Calculated properties

According to r²SCAN, an O vacancy with added 2 F near the interface of amorphous HfO2 on amorphous SiO2 (model 2) (0.3 Å into the amorphous HfO2 from interface 1) (remark: one site in one model; a lower structure may be missing; not checked against measurements) has a passivation reaction energy (negative if exothermic) exchanging atoms with F2 molecules (Fermi level at mid-gap of amorphous HfO2) of -8.92 eV and a passivation reaction energy (negative if exothermic) from 2 HF, releasing H2 (Fermi level at mid-gap of amorphous HfO2) of -3.28 eV.

At the r2SCAN+rVV10 level, an F atom (in F4S, which has no bond to the surface; bonded to S; one of 2 alike) of reacted SF6 (split into F4S (with no bond to the surface) and 2 × F (on Si)) on dimerized Si(100) (2×1) fully covered by NH2/H pairs, one per dimer, with the NH2 groups in line along one side of the row (θ = 0.85 nm⁻²) (remark: other products may be lower) shows a bond length F-S of 1.57 Å and a height above the adsorbate-free surface's top heavy atom of 3.3 Å.

At the binary-encounter-Bethe (BEB) theory on G0W0 levels//ωB97X-D3(BJ) level, gaseous Nb(OH) (name: hydroxoniobium) (remark: not checked against measurements) shows a total electron-impact ionization cross section at 50 eV of 9.19 Å², a total electron-impact ionization cross section at 70 eV of 9.29 Å², a total electron-impact ionization cross section at 100 eV of 8.83 Å², a total electron-impact ionization cross section at 200 eV of 6.89 Å², a total electron-impact ionization cross section at 500 eV of 4.03 Å² and a total electron-impact ionization cross section at 1000 eV of 2.44 Å².

According to HSE, missing N atom near the interface of amorphous Al2O3 with amorphous Si3N4 (z = 4.1 Å into a-Si3N4 (z = 0 at interface 2), bonding neighbors: 2 Si) (remark: one site in one model; its rebonding leaves an atom further out short of a bond; not converged with the cell's size; this method missed its lab check) has an effective correlation energy U (charge +2) of -0.55 eV.

According to rev-vdW-DF2, the band of the N-C stretch of CH2 bonded to C and N (mixed with the C-C stretch of CH3 bonded to C; rock of CH3 bonded to C; 2 modes per cell) at the reacting site after the step O-H* + Hf(NEtMe)4 → O-Hf(NEtMe)3* + HNEtMe on 2×1-reconstructed (100) face of germanium with each row consisting of identically oriented OH–Ge–Ge–H dimers (1.3 nm² surface cell) (remark: the product may have lower forms) has a mean length of the stretching bonds of 1.463 Å.

According to HSE06+D3(BJ)//r2SCAN+rVV10, a single Re adatom on bare rutile TiO2(110) (unreacted with the surface) (remark: the same calculation in r2SCAN+rVV10 missed its lab check; rests on an intact structure that is metastable against reacting with the surface; the program warned about an electronic state; depends on the slab's thickness) has a binding energy against the free atom (positive if bound) of 1.87 eV.

At the B2GP-PLYP-D3(BJ)//ωB97X-D3(BJ) level, the gas-phase dissociative ionization e⁻ + SeMePh → SePh⁺ + CH3 + 2 e⁻ (remark: not checked against measurements) shows a thermochemical threshold energy at 0 K of 10.67 eV.

According to r²SCAN, a Ti substitutional on Y in cubic Y2O3 (ground-state configuration in each charge state) (remark: not checked against measurements) has a lowest principal value of the elastic dipole (positive if it expands the crystal) (charge +1, Fermi level at the valence band top) of -15.2 eV, a middle principal value of the elastic dipole (positive if it expands the crystal) (charge +1, Fermi level at the valence band top) of -15.2 eV and a highest principal value of the elastic dipole (positive if it expands the crystal) (charge +1, Fermi level at the valence band top) of -11.6 eV.

According to DD-PBE0 on HSE06 geometries, S on O's site in monoclinic ZrO2 [P21/c] (charge +3, spin 1/2, on the O site with 3 Zr at a mean 2.09 Å, about C1 symmetry, nucleus: O with 3 Zr at 2.06 to 2.17 Å, 2.54 Å from the atom with the most spin) (remark: this charge is never the stable one) has an isotropic ¹⁷O hyperfine coupling a of -16.4 MHz, an axial ¹⁷O hyperfine coupling b (A∥ = a + 2b) of -14.8 MHz, a quadrupole coupling eQVzz/h of ¹⁷O of -1.10 MHz and a net spin on the atom (in its Voronoi cell) of 0.089 electrons.

According to ωB97X-D3(BJ), gaseous Ta(OH)3F2 has a dipole moment of 1.90 D.

According to r²SCAN, an O atom (bonded to 3 Ga; 2.80 Å from the defect) at interstitial H (charge -1; as a hydroxyl; nearest metals Ga at 2.4 Å, Ga at 2.4 Å, Ga at 2.5 Å, Ga at 3.0 Å and Ga at 3.2 Å) in amorphous Ga2O3 (remark: such values missed their lab check; a learned potential made the glass; metals trap two of the electrons) has a quadrupole coupling C_Q of ¹⁷O of 5.57 MHz and a field-gradient asymmetry η of 0.15.

According to HSE06 on r2SCAN geometries, an O atom (bonded to 2 In and 2 Zn; 3.34 Å from the defect) at an O vacancy holding one H (charge -1; as H on metal; the missing O was bonded to 2 In and 2 Zn; nearest metals In at 1.7 Å, In at 2.0 Å, Zn at 2.3 Å, Zn at 2.9 Å and Ga at 3.6 Å) in a-InGaZnO (In:Ga:Zn = 5:1:3) (remark: such values missed their lab check; a learned potential made the glass; it may ionize in a larger cell; metals trap two of the electrons, and in HSE06 such forms are almost never as stable as charge +1) has a quadrupole coupling C_Q of ¹⁷O of 2.75 MHz.

At the rev-vdW-DF2//r2SCAN+rVV10 level, the reaction Ni* + 2 HCOOH(g) → Ni(HCOO)2(g) + H2(g) at the added Ni atom (originally bonded to 3 Ni) on (111) surface of nickel with one adatom (1.30 nm² supercell) (remark: not checked against measurements; another spin state is close in energy) shows an overall reaction energy per atom removed of 0.96 eV.

At the r2SCAN molecular dynamics level, one impact of a neutral 50 eV Ar atom on uncovered (-111) face of HfO2 in the monoclinic phase (incident at 75° from the normal, on a line that passes 0.52 Å from O at the top and 1.84 Å from Hf 0.9 Å below the top, slab at 0 K, depths below the host's highest atom, negative above it) (remark: one trajectory, not a mean) shows a kinetic energy of the projectile (at 0.8 fs) of 50.02 eV, a kinetic energy of the projectile (at 5 fs) of 50.03 eV, a kinetic energy of the projectile (at 9.2 fs) of 50.04 eV, a kinetic energy of the projectile (at 13.4 fs) of 50.02 eV, a kinetic energy of the projectile (at 17.6 fs) of 50.01 eV and a kinetic energy of the projectile (at 21.7 fs) of 50.04 eV.

At the ωB97M(2) with measured sublimation enthalpies level, the reaction Rh(MeCp)(chd)(g) + 63/2 H2O2(g) → Rh(s) + 12 CO2(g) + 39 H2O(g) (chd: 1,3-cyclohexadiene) (remark: the same calculation in ωB97M-V missed its lab check) shows a reaction enthalpy at 298 K of -104.42 eV.

According to BEEF-vdW on rescaled rev-vdW-DF2 geometries, substitutional Ir on the Si site 3.1 Å below the Ni-terminated δ-Ni2Si(100) surface (b < a < c setting) (remark: the same calculation in rev-vdW-DF2 missed its lab check on pure metals; a whole plane shifted sideways, so it may depend on the slab's size) has a segregation energy (from the like site 3.5 Å deep, negative if this site is favored) of -0.21 eV.

At the r2SCAN+rVV10 level, Hf(NEtMe)4 adsorbed on bare hexagonal La2O3(0001) (molecularly adsorbed at 0.83 per nm²) (remark: not checked against measurements) shows an adsorption energy (negative if bound) of -2.70 eV.

At the r2SCAN on r2SCAN+rVV10 geometries level, a surface Ta atom (bonded to 10 Ta, and to 2 C of the adsorbate; 0.1 Å above the adsorbate-free surface's top heavy atom; one of 2 alike) beside intact adsorbed pyridine on bare Ta(110) (coverage 0.81 per nm²) shows a Bader charge of Ta (ground state) of 0.38 e, a Bader charge of Ta (with the core hole, counting its charge) of -0.36 e and a range of the initial-state Ta 4f7/2 shifts over the like atoms (highest less lowest) of 0.16 eV.

At the r²SCAN level, an Ar interstitial defect in cubic OsAl [Pm-3m] (preferred site, Ar with 4 Al and 2 Os as neighbors, host Os displaced from regular lattice positions) (remark: rough, from a coarse k-mesh) shows a relaxation volume of 28.1 Å³.

At the harmonic transition-state theory on r2SCAN+rVV10//rev-vdW-DF2 level, the Al(CH3)3* → Al(CH3)2* + CH3* step on acac-precovered Ru(0001) (2.5 acac nm⁻²) (1.59 nm² cell, acac: acetylacetonate) (remark: the same calculation in rev-vdW-DF2 missed its lab check on clean surfaces' barriers; an adsorbed state may be short-lived; the barrier may be too low, as DFT didn't follow the whole path; the saddle is mainly another motion than the bond's breaking; may be too fast, as any rise to the separated fragments isn't counted) shows a log10 of the forward rate constant in s⁻¹ (200 °C) of 10.0, a log10 of the forward rate constant in s⁻¹ (300 °C) of 10.3 and a log10 of the forward rate constant in s⁻¹ (400 °C) of 10.6.

According to HSE, a Br substitutional on F in tetragonal MgF2 (remark: a charge may not be stable; the carriers may be the host's own; the host's gap may be too narrow) has a transition level above valence band (+4/+3) of 0.70 eV, a transition level below conduction band (+4/+3) of 8.76 eV, a transition level above valence band (+3/+2) of 0.72 eV and a transition level below conduction band (+3/+2) of 8.75 eV.

According to DD-PBE0 on HSE06 geometries, a C substitutional on O paired with a C substitutional on O in ordered Hf0.5Zr0.5O2 [Pc] (polar orthorhombic phase, Hf and Zr in alternate (001) planes, charge -1, spin 1/2, on the O site with 2 Hf and 2 Zr at a mean 2.19 Å and the O site with 2 Hf and 2 Zr at a mean 2.19 Å, about C1 symmetry, nucleus: O with 2 Hf at 2.12 to 2.23 Å and 2 Zr at 2.17 to 2.24 Å, 2.85 Å from the atom with the most spin) (remark: this charge is never the stable one) has an isotropic ¹⁷O hyperfine coupling a of -5.96 MHz, an axial ¹⁷O hyperfine coupling b (A∥ = a + 2b) of -1.57 MHz, a quadrupole coupling eQVzz/h of ¹⁷O of -1.32 MHz and a net spin on the atom (in its Voronoi cell) of 0.011 electrons.

At the B2GP-PLYP-D3(BJ)//ωB97X-D3(BJ) level, the gas-phase dissociative electron attachment e⁻ + CuF(hfac) → CuF⁻ + hfac (hfac: hexafluoroacetylacetonato) (remark: not checked against measurements) shows a thermochemical threshold energy at 0 K of 1.66 eV.

At the HSE level, a Mg substitutional on Ga paired with a Zn substitutional on Ga in wurtzite GaN [P63mc] (ground-state configuration in each charge state) (remark: the pair may not be bound; not checked against measurements) shows a lowest principal value of the elastic dipole (positive if it expands the crystal) (charge -2, Fermi level at the valence band top) of 5.8 eV, a middle principal value of the elastic dipole (positive if it expands the crystal) (charge -2, Fermi level at the valence band top) of 6.0 eV and a highest principal value of the elastic dipole (positive if it expands the crystal) (charge -2, Fermi level at the valence band top) of 9.2 eV.

At the r2SCAN+rVV10 on r2SCAN geometries level, an excess Rh atom in non-crystalline Al3O3N (charge q = +3, EF − E_VBM = Eg/2, mean of the per-cell minimum-energy sites) (remark: not checked against measurements; a learned potential made the glass; the glass settled further in some cells) shows a solution energy (against bulk Rh) of 5.31 eV and a solution energy (against a free Rh atom) of -0.48 eV.

At the LAK on r2SCAN geometries level, an O atom (bonded to 3 Ga; to 1 In and 3 Ga without the defect; 2.59 Å from the defect) at an O vacancy holding one H (charge -1; as H on metal; the missing O was bonded to 2 In and 1 Ga; nearest metals In at 1.6 Å, Ga at 1.8 Å, In at 2.5 Å, Ga at 3.1 Å and Ga at 3.3 Å) in indium gallium oxide (amorphous, 1 In per 2 Ga) (remark: such values missed their lab check; a learned potential made the glass; metals trap two of the electrons, and in HSE06 such forms are almost never as stable as charge +1) shows a quadrupole coupling C_Q of ¹⁷O of 3.60 MHz.

According to HSE, Ga on As's site next to Si on As's site in zinc-blende GaAs [F-43m] (charge 0, spin 1/2, about C1 symmetry, nucleus: Si with 4 Ga at 2.36 to 2.45 Å, part of the defect, 4.09 Å from the atom with the most spin) (remark: sensitive to the k-mesh) has a net spin on the atom (in its Voronoi cell) of 0.005 electrons and a net p spin on the atom (in its PAW sphere) of 0.003 electrons.

At the PBE0-D3(BJ) on r2SCAN+rVV10 geometries level, the reaction Si-O + HCl → Si-Cl + H-O of one molecule with one Si-O bond in a-MgSiO3 (lowest located in a site search for this bond type) (remark: the same calculation in r2SCAN+rVV10 missed its lab check on reaction energies; a learned potential made the glass; the search is unsure in glasses with a metal) shows a reaction energy (from the free gas and the empty glass, negative if favourable) of 0.10 eV.

At the r2SCAN with a full core hole level, an O atom (neighbours Ga at 1.90 Å (which has 5 O), In at 2.03 Å (4 O), In at 2.04 Å (5 O)) in indium gallium oxide (amorphous, 2 In per 1 Ga) (pristine structure from quench run 1, 1 eV line broadening, absolute energy scale set by the measured peak of ZnO) (remark: such values missed their lab check; a learned potential made the glass) shows an onset of the O K-edge absorption (where the cross-section reaches 0.25 Mb) of 531.84 eV, a centroid of the O K-edge absorption (over 528 to 548 eV) of 538.87 eV, a peak energy of the O K-edge absorption (1st of 4 peaks) of 533.2 eV, a peak energy of the O K-edge absorption (2nd of 4 peaks) of 538.0 eV, a peak energy of the O K-edge absorption (3rd of 4 peaks) of 541.5 eV and a peak energy of the O K-edge absorption (4th of 4 peaks) of 546.6 eV.

At the PBEsol ΔSCF on r2SCAN geometries level, a Hf substitutional on Al paired with an O substitutional on N in wurtzite AlN [P63mc] (charge -2, atom: Hf with 1 O at 2.09 Å and 3 N at 2.12 to 2.15 Å, part of the defect) (remark: such values missed their lab check, which had only other elements; the frozen core may make Hf's shifts 10 to 20% too large) shows a core-level Hf 4f binding-energy shift (relative to Hf on Al's site at charge +1) of -2.74 eV.

According to r2SCAN on r2SCAN+rVV10 geometries, a C atom (bonded to H and 2 C, and to Si of the surface) of intact adsorbed Ru(EtCp)2 on uncovered (100) face of Si0.5Ge0.5, reconstructed into asymmetric dimers with primitive (2×2) periodicity (θ = 0.82 nm⁻²) (remark: one random arrangement of the alloy; partly dissociated, with a bond stretched by over 18%) has a Bader charge of C (ground state) of -0.63 e, a Bader charge of C (with the core hole, counting its charge) of -1.37 e and an adsorbate's gain of Bader electrons with the core hole (which overstates the charge transfer) of 0.32.

According to DD-PBE0 on HSE06 geometries, Cl on C's site next to P on Si's site in 4H-SiC [P63mc] (4H polytype, charge +1, spin 1/2, on the hexagonal site of C and the hexagonal site of Si, about Cs symmetry, nucleus: Cl with 3 Si at 2.20 to 2.46 Å, part of the defect, 2.46 Å from the atom with the most spin) (remark: the isotropic part lacks core polarization) has an isotropic ³⁵Cl hyperfine coupling a of 71.6 MHz and an axial ³⁵Cl hyperfine coupling b (A∥ = a + 2b) of 2.23 MHz.